Computed values

Task: estimate the DFT (LDA) result for the point defect Va_V⁰ (site 5 of 7) in orthorhombic Cr3V13 in Amm2, no. 38 (in the chromium-rich limit, using a cell of 32 atoms) (remark: doubtful: it includes the strain energy of another functional's geometry).
Answer: formation energy 3.47 eV

Q: What does PET-OMat-S+D3(BJ) (machine-learned potential) give for monoclinic AsGe2Mg2Sb3 in C2, no. 5?
A: The bulk modulus is 45 GPa.

Task: estimate the DFT (LDA) result for a neutral Pd vacancy in V6RuPd in Pm-3 (32-atom cell, from the pure elements) (remark: doubtful: it includes the strain energy of another functional's geometry).
Answer: formation energy 4.37 eV

Q: What does DFT (PBEsol) give for Cd substituting for Ga in a sheet of HgGaTeI (1 in 9) (remark: doubtful)?
A: The net spin moment of the cell is 0.500 μB and the largest spin moment on one atom is 0.065 μB.

Task: estimate the DFT (r2SCAN) result for the point defect N_i⁰ in tetragonal Ge5La8Si in I-4, no. 82 (supercell of 28 atoms) (remark: doubtful: the average over energy may be far from the value at the Fermi level itself, and can even change the other way).
Answer: density of states within about 0.4 eV of the Fermi level 0.496 states/eV per atom

Task: estimate the PET-MAD-S 1.6 (machine-learned potential) result for Mo5Ag in C2/m.
Answer: volume 15.9 Å³/atom

Task: estimate the DFT (PBEsol) result for triclinic Co3FeIn4Ti8 in P1, no. 1.
Answer: density of states within about 0.4 eV of the Fermi level 0.892 states/eV per atom and energy of mixing from Ti2CoIn and Ti2FeIn in the C2/m structure 1.697 meV/atom

Task: estimate the DFT (r2SCAN) result for monoclinic CGe8Sn in Cm, no. 8.
Answer: mean distance from Ge to its nearest neighbour 2.351 Å

Task: estimate the SevenNet-0 (machine-learned potential) result for tetragonal FO4Rb3 in I4/mmm, no. 139.
Answer: formation energy -1.32 eV/atom

Q: What does hybrid DFT (HSE06) give for tetragonal AgIrRu6 in P4/mmm, no. 123?
A: The density of states within about 0.4 eV of the Fermi level is 0.869 states/eV per atom.

Task: estimate the HISS result for monoclinic Co2Ni2Ru3(010) surface in Cm, no. 8 (3.9 Å thick film).
Answer: calculated band gap 0.00 eV

Q: What does hybrid DFT (HSE06) give for tetragonal B2IrLa2N2Rh in P-4m2, no. 115?
A: The density of states within about 0.2 eV of the Fermi level is 0.154 states/eV per atom.